{"compound": "TaWCN", "space_group": "Pmm2", "method": "PBEsol", "E_f [eV atom⁻¹]": -0.77}
{"compound": "Ti2Mo2CN3", "space_group": "P3m1", "method": "MACE-MPA-0 (machine-learned potential)", "E_f [eV atom⁻¹]": -0.76}
{"compound": "Na6ZnAlSn", "space_group": "C2/m", "system": "2 + 2 superlattice", "method": "PBEsol", "remark": "doubtful: it includes the strain energy of another functional's geometry", "E_f [eV atom⁻¹]": -0.01}
{"compound": "In2PAs", "space_group": "P-4m2", "method": "PET-MAD-S 1.6 (machine-learned potential)", "E_f [eV atom⁻¹]": -0.37}
{"compound": "Bi2Se2Te", "system": "two-dimensional (2D) nanosheet", "method": "r²SCAN+D3(BJ)", "E_f [eV atom⁻¹]": -0.29}
{"compound": "HfZrC2", "space_group": "C2/m", "method": "PBEsol", "E_f [eV atom⁻¹]": -0.98}
{"compound": "In6P5As", "space_group": "Cm", "method": "PBE", "remark": "doubtful: it includes the strain energy of another functional's geometry", "E_f [eV atom⁻¹]": -0.25}
{"compound": "FeZnSb2", "space_group": "P-3m1", "method": "r2SCAN", "remark": "doubtful: it includes the strain energy of another functional's geometry", "E_f [eV atom⁻¹]": 0.14}
{"compound": "NaLiZn3Te4", "space_group": "P-43m", "system": "(1+1) SL", "method": "LDA", "E_f [eV atom⁻¹]": -0.51}
{"compound": "MoTe2", "system": "two-dimensional (2D) nanosheet", "method": "PET-OMAD-S (machine-learned potential)", "remark": "doubtful: it includes the strain energy of another functional's geometry", "E_f [eV atom⁻¹]": -0.22}
{"compound": "LaHO2", "space_group": "P2_1/m", "method": "MACE-MPA-0 (machine-learned potential)", "E_f [eV atom⁻¹]": -2.77}
{"compound": "ScSbSe2Te", "system": "sheet", "method": "PBE+D3(BJ)", "E_f [eV atom⁻¹]": -0.73}
{"compound": "YSc2N3", "space_group": "P-3m1", "method": "MACE-MPA-0 (machine-learned potential)", "E_f [eV atom⁻¹]": -1.84}
{"compound": "PtNi2Cu", "space_group": "P3m1", "method": "PBEsol", "E_f [eV atom⁻¹]": 0.04}
{"compound": "Ta2PSbS2", "space_group": "Cm", "method": "PET-OMAD-S (machine-learned potential)", "E_f [eV atom⁻¹]": -0.72}
{"compound": "ZrTiGe2", "space_group": "Pmn2_1", "method": "AM05", "remark": "doubtful: it includes the strain energy of another functional's geometry", "E_f [eV atom⁻¹]": -0.77}
{"compound": "cubic LaAlO3", "method": "PBE+D3(BJ)", "remark": "doubtful: it includes the strain energy of another functional's geometry", "E_f [eV atom⁻¹]": -3.36, "experiment": "La2Al2O6 (R-3c): formation enthalpy -3588 kJ/mol (298 K)"}
{"compound": "MnFeCo", "space_group": "I4mm", "method": "PBE", "remark": "doubtful: the cells may be in different spin or electronic states, so their differences needn't come from the stated change", "E_f [eV atom⁻¹]": 0.07}
{"compound": "W3Mo", "space_group": "P2/m", "method": "PW91", "E_f [eV atom⁻¹]": 0.00}
{"compound": "Fe2CoPt", "space_group": "Pmmm", "method": "PBEsol", "E_f [eV atom⁻¹]": -0.06}
{"compound": "Sn2GeSi", "space_group": "P-4m2", "method": "SCAN", "remark": "doubtful: it includes the strain energy of another functional's geometry", "E_f [eV atom⁻¹]": 0.12}
{"compound": "InAlAsBi", "space_group": "Pmm2", "method": "PBEsol", "E_f [eV atom⁻¹]": -0.07}
{"compound": "Y2PtAuZn2", "space_group": "P4mm", "system": "(2+2) SL", "method": "PBEsol", "E_f [eV atom⁻¹]": -0.65}
{"compound": "TaNbPb2S4", "space_group": "P-3m1", "system": "(2+2) SL", "method": "PET-OMAD-S (machine-learned potential)", "E_f [eV atom⁻¹]": -0.97}
{"compound": "K2ClBr", "space_group": "R-3m", "method": "PBEsol+D3(BJ)", "E_f [eV atom⁻¹]": -2.07}
{"compound": "ZrCl", "system": "two-dimensional (2D) nanosheet", "method": "PBE+D3(BJ)", "E_f [eV atom⁻¹]": -1.36}
{"compound": "BaSrZrSnO6", "space_group": "P4/mmm", "system": "(2+2) SL", "method": "MACE-MPA-0+D3(BJ) (machine-learned potential)", "E_f [eV atom⁻¹]": -2.96}
{"compound": "Li4BaNaSi2", "space_group": "Pmm2", "system": "(1+1) SL", "method": "PET-MAD-S 1.6 (machine-learned potential)", "E_f [eV atom⁻¹]": -0.21}
{"compound": "MnSTe", "space_group": "P2/m", "method": "LDA", "remark": "doubtful: it includes the strain energy of another functional's geometry", "E_f [eV atom⁻¹]": -0.36}
{"compound": "SnS2", "system": "two-dimensional (2D) nanosheet", "method": "SevenNet-l3i5+D3(BJ) (machine-learned potential)", "E_f [eV atom⁻¹]": -0.46}
{"compound": "MoS2", "system": "two-dimensional (2D) nanosheet", "method": "MACE-MPA-0+D3(BJ) (machine-learned potential)", "E_f [eV atom⁻¹]": -0.89}
{"compound": "CdZn3SeSTe2", "space_group": "P3m1", "system": "2 + 2 superlattice", "method": "LDA", "E_f [eV atom⁻¹]": -0.46}